First-principles data

Compound & Space group & Case & Functional & Remark & ΔE_sub [eV] \\
\hline
YAl2Ge2 & P-3m1, #164 & substitutional Si impurity at the Ge site (Si_Ge), substituted fraction x = 1/12 & PBEsol & - & 0.1 \\
SnSi5Ge6 & P3m1, #156 & substitutional In impurity at the Sn site (In_Sn), substituted fraction x = 1/4 & r2SCAN+rVV10 & doubtful: it includes the strain energy of another functional's geometry & -0.1 \\